[rev-vdW-DF2] PdSe2 (Pa-3), +2.4% uniaxial strain along [001]: ρ_calc = 7.247 g/cm³, mean nearest-neighbour distance = 2.501 Å, smallest first-neighbour distance of palladium = 2.583 Å, distance from palladium to the furthest atom in its first coordination sphere = 2.657 Å, mean strain normal to the load axis = -0.996 %; vs measured: unstrained PdSe2 (distorted pyrite-type orthorhombic, Pbca): density = 6.77 g/cm³
[DFT (PBE)] Ru2NiSi6 (Immm): ρ_calc = 5.514 g/cm³, mean nearest-neighbour distance = 2.351 Å, unit-cell parameter a = 3.851 Å, unit-cell edge length b = 6.029 Å, lattice parameter c = 11.14 Å, mean bond length between the Ru site and its 8 nearest neighbours = 2.478 Å
[DFT (PBEsol)] rutile GeO2 (P42/mnm) (remark: doubtful): ρ_calc = 6.136 g/cm³; vs measured: density = 6.239 g/cm³ (α, tetragonal, 293 K)
[DFT (LDA)] Cu2NbN2Br (P-6m2): ρ_calc = 7.259 g/cm³, mean nearest-neighbour distance = 2.100 Å, unit-cell parameter a = 3.079 Å, lattice parameter c = 9.134 Å, mean bond length between the Nb site and its 6 nearest neighbours = 2.174 Å